First-principles data

## Pd8SnAs2 (P-1, triclinic), (100)-oriented surface, film 13.4 angstroms in thickness
hybrid DFT (HSE06) results
density of states within about 0.2 eV of the Fermi energy: 0.316 states/eV per atom

## Hf3ZrBi2As2 (P3m1, trigonal), (11-20)-oriented surface, film 9.8 angstroms in thickness
hybrid DFT (HSE06) results
density of states within about 0.2 eV of the Fermi energy: 0.311 states/eV per atom

## CaRu2C2 (I4/mmm, tetragonal), (100)-oriented surface, film 3.8 angstroms in thickness
DFT (r2SCAN) results
density of states within about 0.2 eV of the Fermi energy: 0.481 states/eV per atom

## SrIr4Ga2Ge4, (001) film, film thickness ~9 Å, plane indexed on the ordered lattice, Pb replacing the outermost Ge atoms
DFT (PBEsol) results
density of states within about 0.2 eV of the Fermi energy: 0.405 states/eV per atom

## hcp elemental erbium
PBEsol+SOC results
density of states within about 0.2 eV of the Fermi energy: 7.015 states/eV per atom
max. atomic spin moment ms: 2.244 μ_B
max. abs. orbital moment on a single atom: 3.615 μ_B
expt.: ordered moment 9 μB (hcp, for Er, neutron diffraction)

## HfGaAl (P4/nmm), (100) surface, 7.7 Å film
r²SCAN+SOC results
density of states within about 0.2 eV of the Fermi energy: 0.524 states/eV per atom

## MoNiAs (P-62m, hexagonal), (10-10)-oriented surface, film 20.6 angstroms in thickness
DFT (LDA) results
density of states within about 0.2 eV of the Fermi energy: 0.774 states/eV per atom

## dhcp FeH (P63/mmc), (11-20) surface, 5.2 Å film
DFT (r2SCAN) results
density of states within about 0.2 eV of the Fermi energy: 0.368 states/eV per atom
spin polarization near the Fermi level: -56.16 %
max. atomic spin moment ms: 2.702 μ_B

## Sc6RhAs2 (P-62m, hexagonal)
hybrid DFT (HSE06) results
density of states within about 0.2 eV of the Fermi energy: 0.825 states/eV per atom

## VNi2Ga (P4/mmm, tetragonal), (110)-oriented surface, film 7.4 angstroms in thickness
DFT (r2SCAN) results
density of states within about 0.2 eV of the Fermi energy: 0.760 states/eV per atom

## TiAu2Al (P4/mmm, tetragonal), (110)-oriented surface, film 6.5 angstroms in thickness
DFT (PBEsol) results
remark: doubtful
density of states within about 0.2 eV of the Fermi energy: 0.863 states/eV per atom
spin polarization near the Fermi level: -7.11 %

## PtAl4Ge (P4/mmm), (101) surface, 13.8 Å film
r²SCAN+SOC results
density of states within about 0.2 eV of the Fermi energy: 0.171 states/eV per atom

## Mn5ZnGa2 (I4/mmm, tetragonal), (100)-oriented surface, film 5.6 angstroms in thickness
DFT (PBEsol) results
remark: doubtful: the cells may be in different spin or electronic states, so their differences needn't come from the stated change
density of states within about 0.2 eV of the Fermi energy: 0.734 states/eV per atom
spin polarization near the Fermi level: 1.28 %

## Sc3P (Pnma), (010) surface, 4.1 Å film
hybrid DFT (HSE06) results
density of states within about 0.2 eV of the Fermi energy: 0.469 states/eV per atom

## HfPdCu (I4mm, tetragonal), (110)-oriented surface, film 11.9 angstroms in thickness
BLYP results
density of states within about 0.2 eV of the Fermi energy: 0.566 states/eV per atom

## CaCuAs (P-6m2), (11-20) surface, 6.1 Å film
r²SCAN+rVV10 results
density of states within about 0.2 eV of the Fermi energy: 0.118 states/eV per atom

## full-Heusler ScPd2Sn
DFT (r2SCAN) results
density of states within about 0.2 eV of the Fermi energy: 0.450 states/eV per atom
Fermi velocity averaged over the Fermi surface: 5.301 10⁵ m/s

## YGeBi (Cmcm, orthorhombic), (001)-oriented surface, film 6.2 angstroms in thickness
HISS results
remark: doubtful
density of states within about 0.2 eV of the Fermi energy: 0.344 states/eV per atom

## In2AuCoSb2 (R-3m, rhombohedral)
TM results
density of states within about 0.2 eV of the Fermi energy: 0.469 states/eV per atom

## Cs2IrClBr5 (I4mm), (100) surface, 3.7 Å film
DFT (LDA) results
density of states within about 0.2 eV of the Fermi energy: 1.044 states/eV per atom
spin polarization near the Fermi level: -63.46 %
max. atomic spin moment ms: 0.536 μ_B

## PdAu6In2 (C2/m, monoclinic), (010)-oriented surface, film 8.2 angstroms in thickness
HSEsol results
remark: doubtful
density of states within about 0.2 eV of the Fermi energy: 0.238 states/eV per atom

## Cs2PdAuO4 (Amm2, orthorhombic), (010)-oriented surface, film 10.4 angstroms in thickness
DFT (PBEsol) results
density of states within about 0.2 eV of the Fermi energy: 0.728 states/eV per atom

## TiWB2 (Pmc21, orthorhombic), (010)-oriented surface, film 4.5 angstroms in thickness
rev-vdW-DF2 results
density of states within about 0.2 eV of the Fermi energy: 0.548 states/eV per atom

## Y2Pd6B (R-3m, rhombohedral)
hybrid DFT (HSE06) results
density of states within about 0.2 eV of the Fermi energy: 0.280 states/eV per atom